First-principles data

Ga2TeSe2 (P1, #1), +1.2% isotropic strain within the (001) plane
functional: r²SCAN
longest distance from Se to its first shell of neighbours: 2.494 Å
strain normal to the (001) plane: -0.340 %